Task: estimate the ωB97M-V//r²SCAN+rVV10 result for bis(acetylacetonato)dioxomolybdenum adsorbed on a full inhibitor layer of (dimethylamino)trimethylsilane (bound by SiMe3(NMe2) + H* → SiC3H9* + C2H7N; 2.7 per nm²) on amorphous Al2O3 with 7.2 OH/nm² (simulation cell cross-section 1.11 nm²) (remark: not checked against measurements; one patch of a glass that a learned potential made; the slab has a lower form).
Answer: E_ads of the molecule (negative = bound) -0.99 eV

Q: What does optB88-vdW//r²SCAN+rVV10 give for RuO4 adsorbed on a full inhibitor layer of benzaldehyde (bound by benzaldehyde → C7H5O* + ½ H2; 2.5 per nm²) on clean Ru(0001) (simulation cell cross-section 1.57 nm²) (remark: not checked against measurements)?
A: The E_ads of the molecule (negative = bound) is -1.60 eV.

Q: What does optB88-vdW//r²SCAN+rVV10 give for bis(cyclopentadienyl)ruthenium adsorbed on hydroxylated monoclinic HfO2(-111) surface with 2.3 terminal and 2.3 bridging OH groups per nm² (simulation cell cross-section 1.31 nm²) (remark: not checked against measurements; the reference surface relaxed to a lower form)?
A: The E_ads of the molecule (negative = bound) is -0.83 eV.

Task: estimate the r²SCAN+rVV10 result for bis(ethylbenzene)molybdenum adsorbed on a-SiO2 with a Si-CH3 coverage of 4.1 nm⁻² (simulation cell cross-section 1.45 nm²) (remark: not checked against measurements; one patch of a glass that a learned potential made; the slab may have a lower form).
Answer: E_ads of the molecule (negative = bound) -0.71 eV